Computed values

crystal  symmetry  case  method  remark  result
ZnLi2GeTe2Se2  P1, No. 1  -  PBEsol  -  E_f -0.61 eV per atom
tungsten rhenium sulfide (WReS4)  P-6m2, No. 187  -  TASK  -  density of states N(E) averaged over approximately EF ± 0.2 eV 0.553 states/eV per atom
hafnium zirconium vanadium nitride (HfZr2VN4)  Pmmm, No. 47  -  SevenNet-0 (machine-learned potential)  -  K0 255 GPa
Zn3PbSe3Te  Pmm2, No. 25  -  r2SCAN  -  mean atomic volume 27.8 Å³ per atom
TiNiSi4  R-3m  -  LDA  doubtful: it includes the strain energy of another functional's geometry  E_f -0.43 eV per atom
In2AsN  P4/mmm  at 2 GPa  PBEsol  -  density of states N(E) averaged over approximately EF ± 0.2 eV 0.440 states/eV per atom; mean carrier speed at the Fermi energy 5.469 10⁵ m/s
CuAl7  Fmmm  -  HSE06  doubtful: it includes the strain energy of another functional's geometry  E_f -0.01 eV per atom
NaGeCl3  R3c, No. 161  (0001) plane strained biaxially by +0.75%  GAM  without LO-TO splitting  highest Γ-point phonon frequency 280 1/cm
ZnAg2GeSeS3  Cm, No. 8  -  r2SCAN  -  S–neighbour distance averaged over the 4 closest atoms 2.417 Å; Se–neighbour distance averaged over the 4 closest atoms 2.554 Å
PbSiTeO6  P312, No. 149  -  HSE06  -  theoretical smallest valence-to-conduction band gap at the same k-point 3.982 eV
ZnCdO2  P4/mmm  -  PBEsol  without LO-TO splitting  highest Γ-point phonon frequency 472 1/cm
Pd-Au-Zn compound Pd2AuZn3  P4/mmm, No. 123  -  HSE06  -  density of states N(E) averaged over approximately EF ± 0.2 eV 0.210 states/eV per atom
Hf-Sn compound HfSn2  Cmcm, No. 63  -  r2SCAN  -  D_calc 10.14 g/cm³; average nearest-neighbor distance ⟨dNN⟩ 2.969 Å; length of lattice vector a 4.133 Å; lattice parameter b 15.71 Å; unit-cell parameter c 4.197 Å; first-shell ⟨d⟩ at the Sn site 3.009 Å
Hg2Cd2SSe3  P3m1, No. 156  -  PBEsol  -  K0 53 GPa
rubidium palladium hydride (Rb2PdH6)  Fm-3m, No. 225  -  LDA  -  mean atomic volume 15.7 Å³ per atom
gold aluminum silicide (AuAl6Si2)  P-62m, No. 189  -  rVV10  doubtful  density of states N(E) averaged over approximately EF ± 0.2 eV 0.344 states/eV per atom
rubidium yttrium scandium sulfide (Rb2YScS4)  P2/m, No. 10  -  r2SCAN+D3(BJ)-ATM  -  static relative permittivity 12.4
half-Heusler IrHfSb  F-43m, No. 216  -  r2SCAN  -  K0 172 GPa
Al3Zr3Si2C4  P-3m1, No. 164  -  r2SCAN  -  density of states N(E) averaged over approximately EF ± 0.4 eV 0.235 states/eV per atom
Sn2PtS3Se3  P3m1  +1.2% uniaxial strain along [0001]  r2SCAN+D3(BJ)  -  lowest zone-centre optic mode frequency (negative when imaginary) 18.88 1/cm
BiCd3Br2Cl  Pm, No. 6  -  PET-OMAD-S (machine-learned potential)  without LO-TO splitting  highest Γ-point phonon frequency 251 1/cm
calcium copper antimonide (Ca2Cu3Sb)  R-3m, No. 166  at the lattice parameters of Ca2Pd3Sb  TM  -  density of states N(E) averaged over approximately EF ± 0.2 eV 0.509 states/eV per atom
ordered Cd0.75Zn0.25Se  R3m, No. 160  under an applied pressure of 3 GPa  PBEsol  -  theoretical E_gap 0.61 eV
WRh  Pmma  +1.2% biaxial strain in the (010) plane  r2SCAN  -  length of lattice vector a 4.478 Å; lattice parameter b 2.724 Å; unit-cell parameter c 4.878 Å; D_calc 16.00 g/cm³; average nearest-neighbor distance ⟨dNN⟩ 2.724 Å; min. Rh–1NN distance 2.724 Å